First-principles data

RPBE + transition-state theory with a kT/h prefactor run on an O dangling bond (backed by two Hf) near the interface of amorphous HfO2 on monolayer MoS2, 1.2 Å into the amorphous HfO2 from interface 1, total charge 0, reaction: O-H → bare O + H on a nearby anion (remark: one path at one site in one model; not checked against measurements) finished: log10(kf/s⁻¹) with zero-point energy correction at 125 °C = 3.2, log10(kf/s⁻¹) with zero-point energy correction at 400 °C = 7.4
PBE0-D3(BJ)//ωB97X-D3(BJ) run on protonolysis reaction Sn(OH)Cl3(g) + H2O(g) → Sn(OH)2Cl2(g) + HCl(g) (remark: the same calculation in ωB97M-V missed its lab check on activation energies; the saddle lies below the separated products) finished: H(TS) − H(separated reactants) at 298 K on the singlet (S = 0) surface = 41.7 kJ/mol
ωB97M-V/SMD//B3LYP-D4 run on the aqueous cleavage of the Si-Si bond of SiH(OH)2-SiH3 (a cluster model of silicon) by water (helped by H3PO4), 3 further explicit waters, etchant at 1 mol/L, an alternative to the lowest path found, associative path (remark: this method missed its lab check) finished: activation free energy at 25 °C (largest rise from the reactants or any earlier minimum) = 105.3 kJ/mol
rev-vdW-DF2 run on Ni(EtCp)2 adsorbed on Ni/Si-terminated NiSi(111) precovered with 2.6 H per nm², surface cell area 1.54 nm² (remark: this method missed its lab check on clean surfaces) finished: adsorption energy ΔE_ads (exothermic negative) = -1.79 eV, ΔE_ads relative to the clean surface (positive = weaker adsorption) = 0.36 eV